According to WC, As4Be2GeSn (I-4, #82) (+2% biaxial strain in the (001) plane) has a volume of 21.3 Å^3/atom.

At the r²SCAN level, Cu5Ru (R32, #155) shows a ΔH_f of 0.21 eV/atom.

At the HSE12 level, Ba2GePd (R3m, #160) shows an average DOS within approximately ±0.2 eV of the Fermi level of 0.373 states/eV per atom and a ⟨v_F⟩ of 4.741 10⁵ m/s.

According to BEEF-vdW, AlCl6In (C2, #5) (+1% biaxial strain in the (001) plane, other dimensions held) has an energy relative to the unstrained structure of 0.805 meV atom⁻¹ and a ⟨σ_∥⟩ (tension positive) of 0.704 GPa.

According to r²SCAN, double perovskite Sr2AlTaO6 (Fm-3m) (+1.2% uniaxial strain along [001]) has a calculated E_gap of 4.12 eV.

According to GGA-PBEsol, Ir4PdPt3 (I4/mmm, #139) has a C33 of 453.9 GPa, a C44 of 186.0 GPa, a polycrystalline Poisson's ratio ν (Hill average) of 0.307, a v_L (polycrystal) of 4.965 km/s, an aggregate shear-wave velocity V_S of 2.618 km/s and a Debye temperature (elastic) of 357.7 K.

According to MS0, Ba2Mn2FeCoP4 (C222) (remark: doubtful: a missing or small moment may come from starting with too little spin, or none) has an average DOS within approximately ±0.4 eV of the Fermi level of 0.676 states/eV per atom.

According to LDA, Cu2Si2Y (I4/mmm, #139) has an average DOS within approximately ±0.2 eV of the Fermi level of 0.234 states/eV per atom.

According to PET-OMat-S (machine-learned potential), C3Mo2Ti2 (I4/mmm, #139) has a C44 of 105.4 GPa, a polycrystalline Poisson's ratio ν (Hill average) of 0.266, a v_L (polycrystal) of 7.790 km/s, an aggregate shear-wave velocity V_S of 4.397 km/s and a Debye temperature (elastic) of 643.3 K.

According to MACE-MPA-0 (machine-learned potential), CaCuZn (P4/nmm, #129) has an isotropic shear modulus μ (Hill approximation) of 17.65 GPa, a Young's modulus (Voigt–Reuss–Hill average) of 45.99 GPa, a C11 of 62.38 GPa, a C12 of 20.21 GPa, a C13 of 33.91 GPa and a C33 of 49.46 GPa.

At the GGA-PBEsol level, Be2Cd2SeTe3 (Amm2, #38) shows a harmonic average of the effective mass of holes over crystal directions of 0.227 mₑ, an isotropic shear modulus μ (Hill approximation) of 23.02 GPa, a Young's modulus (Voigt–Reuss–Hill average) of 60.18 GPa, a polycrystalline Poisson's ratio ν (Hill average) of 0.307 and a v_L (polycrystal) of 3.848 km/s.

According to rVV10, MoAl (Pmma) has a calculated E_gap of 0.00 eV.